Simulation summary

Compound	Space group	Functional	Remark	Mixing enthalpy with respect to P4/mmm VRuPt₂ and P4/mmm VRuCo₂ [meV atom⁻¹]
Pt₃CoRu₂V₂	Fmmm, no. 69	DFT (r2SCAN)	doubtful: the cell and its end members may not have kept one structure	14.00